Simulation summary

compound; symmetry; method; theoretical bandgap energy Eg at 300 K [eV]
antifluorite dilithium telluride; -; HSE06's gap, shifted by Allen-Heine-Cardona theory (PBEsol) and a learned potential's expansion (of a structure that only it relaxed); 3.03
K2PdF4; P4/mmm; HSE06's gap, shifted by Allen-Heine-Cardona theory (PBEsol) and a learned potential's expansion (of a structure that only it relaxed); 2.51